First-principles data

Crystal, Symmetry, System, experiment, Functional, Remark, Result
Sr2TaN3, "C2/c, #15", "(001) facet, film thickness 6.2 Å", -, HSE06, -, surface energy 0.92 J/m²
ZrAuInSn, "Pmmm, #47", "neutral Zr_Au center, 32-atom supercell, referenced to the pure elements", -, HSE06, doubtful: it includes the strain energy of another functional's geometry, E_form 0.55 eV
Ga4Al2AsSb5, "P3m1, #156", "Sn_Sb center (site 3 of 5), sublattice concentration 1/20", -, HSE06, doubtful, net magnetic moment of the simulation cell (spin only) 0.000 μB; highest spin magnetic moment among all atomic sites 0.000 μB
MgMnVP2O8F2, "P-1, #2", -, -, revPBE0, doubtful, calculated largest spacing between adjacent energy levels near the Fermi level 1.633 eV
IrRh, "Pmmn, #59", "(001) facet, film thickness 10.8 Å", -, rev-vdW-DF2, -, work function 4.80 eV
Mg3WN3, Cmcm, "(001) surface, 6.6 Å film", -, r2SCAN, -, work function 3.30 eV
ScCo2Al, "Pm-3m, #221", -, -, HSE12s, -, volume 12.9 Å^3/atom
Cu3Sn, "I4/mmm, #139", "(100) facet, film thickness 5.7 Å", -, r2SCAN, -, work function 4.52 eV
In8N3P2As3, "Pm, #6", "neutral Va_P center (site 2 of 2), 32-site supercell", -, HISS, doubtful, net magnetic moment of the simulation cell (spin only) 0.500 μB; highest spin magnetic moment among all atomic sites 0.063 μB
SbAt3, R-3, "sheet, 3 layers", -, rVV10, -, mean distance to the closest neighbouring atom 3.154 Å; separation of the outermost nuclei along the surface normal 17.68 Å; average interlayer distance d 6.964 Å
AlInGa2PSb3, "Pm, #6", "Ge_Ga center (next to 2 P and 2 Sb), sublattice concentration 1/8", -, r2SCAN, -, unit-cell parameter a 7.460 Å; b lattice parameter 4.325 Å; lattice parameter c 7.467 Å; ⟨d⟩ from the doped site to its 4 NNs 2.678 Å; lattice volume change on a per-atom basis 0.597 %
Nb4AuSiC2, "P-6m2, #187", "neutral Va_Si center, 32-atom supercell, referenced to the pure elements", -, r²SCAN+SOC, -, E_form 1.67 eV
HfZrVTe6, "R3, #146", -, -, r²SCAN+D3(BJ), -, enthalpy of formation -0.81 eV atom⁻¹
TiPtPdAu, "I-4m2, #119", "(100) facet, film thickness 5.9 Å", -, HSE06, doubtful: it includes the strain energy of another functional's geometry, surface energy 2.04 J/m²
VMo3Ga2C2, "P3m1, #156", "(11-20) facet, film thickness 4.5 Å", -, PBEsol, -, work function 4.10 eV
Sc6InAlN8, "P-42m, #111", "neutral Va_Sc center (site 2 of 3), 32-site supercell", -, PBE0-1/3, "doubtful: the cell, or its vacuum, may be too small for this result", calculated largest spacing between adjacent energy levels near the Fermi level 1.025 eV
HfSn2S2Se4, -, "neutral Va_Se center (next to 2 Hf and 1 Sn) in a sheet, 27-atom supercell, referenced to the pure elements", -, HSE06, -, E_form 1.92 eV
WS2O, "P6/mmm, #191", -, -, LAK, -, calculated electronic band gap 0.00 eV
Zr4Ti2NbN7, "R-3m, #166", -, -, r²SCAN+SOC, -, average DOS within approximately ±0.4 eV of the Fermi level 0.382 states/eV per atom
MgZnGa4O8, "R3m, #160", "Al_Ga center (4-fold site), sublattice concentration 1/16", "undoped Zn0.5Mg0.5Ga2O4 (alloy, spinel, Fd-3m): optical gap 4.75 eV (single crystal, pseudo-direct, optical absorption)", evGW@r²SCAN, -, calculated largest spacing between adjacent energy levels near the Fermi level 5.262 eV; calculated energy of the lowest unoccupied state relative to the highest occupied state 5.262 eV
LiSbO2, "P21/m, #11", -, -, PBEsol, -, bulk modulus 22 GPa
Y3ScAl4, "P4/mmm, #123", "(110) facet, film thickness 12.4 Å", -, AM05, -, average DOS within approximately ±0.2 eV of the Fermi level 0.555 states/eV per atom
AgPt3Au4Al8, P1, -, -, HSE06, doubtful: the cell and its end members may not have kept one structure, AgAuAl2–PtAuAl2 mixing energy (P-1 endmembers as reference) -7.123 meV/atom
Cd5Zn3S8, "P3m1, #156", "neutral Va_Zn center (site 3 of 3), 48-site supercell", -, PBEsol, -, calculated largest spacing between adjacent energy levels near the Fermi level 1.091 eV; calculated energy of the lowest unoccupied state relative to the highest occupied state 0.000 eV
MgZn2O3, -, "(10-10) film, about 10 Å thick ({211} on the underlying cubic axes)", -, HSE06+D3(BJ), -, E_vac − E_CBM 4.95 eV
BaH2O7Cl2, C2/c, -, -, PBEsol, -, calculated largest spacing between adjacent energy levels near the Fermi level 5.082 eV; calculated energy of the lowest unoccupied state relative to the highest occupied state 5.082 eV
BaIrAlO6, P312, "neutral Ar interstitial, 54-atom cell", -, HSE06, -, calculated largest spacing between adjacent energy levels near the Fermi level 0.892 eV; calculated energy of the lowest unoccupied state relative to the highest occupied state 0.892 eV
Pb3SnSe4, "P4/mmm, #123", "(110) facet, film thickness 15.1 Å", -, PBEsol, -, valence band maximum below the vacuum level 4.15 eV
Cr8N, "P42/mnm, #136", "(100) facet, film thickness 16.5 Å", -, r2SCAN, -, surface energy 3.27 J/m²
Pd3In, "Pm-3m, #221", -, -, r²SCAN+D3(BJ)-ATM+SOC, -, average DOS within approximately ±0.4 eV of the Fermi level 0.707 states/eV per atom
Li2MgCoF6, "R3, #146", -, -, PBEsol+SOC, -, highest spin magnetic moment among all atomic sites 2.678 μB; magnitude of the largest atomic orbital magnetic moment 0.158 μB
HfTi3Ge2Si6, C2, "neutral Ge vacancy (10-fold site), 36-atom cell, from the pure elements", -, r2SCAN, -, E_form 1.97 eV